First-principles data

With r2SCAN ΔSCF on HSE06 geometries, we obtain for an Al atom (bonded to 3 N at 1.87 to 1.90 Å; 1.9 Å from the defect's centre; 6.2 Å into the Al0.25Ga0.75N from the interface at the N face (000-1) of GaN) at an N vacancy (charge 0; spin moment 1 μB; 6.1 Å into the Al0.25Ga0.75N from the interface at the Ga face (0001) of GaN) in a stack of pseudomorphic Al0.25Ga0.75N on GaN(0001) (remark: atoms' shifts narrowly missed their lab check; one small model of the interface; the alloy is an ordered stand-in; the mean of any spin-split line; includes a move of the unpaired electrons, which photoemission may not show; the frozen core made Al's shifts 12% off in test molecules) an Al 2p BE shift vs. the same atom without the defect of -0.01 eV.

Calculations on a Ga atom (with a share of the trapped electrons; neighbours O at 1.93, 1.96 and 2.01 Å; nearest metal Zn at 2.57 Å; 1.7 Å from the defect) at an O vacancy holding one H (charge -1; as H on metal; the missing O was bonded to 1 Ga and 3 Zn; nearest metals Zn at 1.3 Å, Ga at 1.7 Å, Zn at 2.0 Å, Zn at 2.1 Å and Zn at 3.2 Å) in amorphous Ga-Zn-O with Ga:Zn = 1:2 with r2SCAN (remark: a learned potential made the glass; it may ionize in a larger cell; metals trap two of the electrons, and in HSE06 such forms are almost never as stable as charge +1) yield an excess s-electron population in the atomic sphere over that of the same atom in the absence of the defect of 0.19.

With RPBE ΔSCF on r2SCAN+rVV10 geometries, we obtain for a Co atom (in C12H10Co2O6; bonded to 6 C and Co) of reacted dicobalt hexacarbonyl tert-butylacetylene (rearranged) on 0.5 ML O(3-fold hollow)/Mo(110)-(2×1) (coverage 0.55 per nm²) (remark: not checked against measurements; other products may be lower; less sure for a transition metal in a compound) a core-level Co 2p3/2 binding-energy shift (relative to Co bonded to 5 C and Co in gaseous CCTBA, after adding the adsorbate-free surface's work function) of -1.30 eV.

Calculations on one adsorbed F atom on an Rh(111) substrate with r2SCAN+rVV10 (remark: this method missed its lab check on barriers; the slab's magnetism may be an artefact) yield an activation energy for adatom hopping along the easiest direction of 0.157 eV.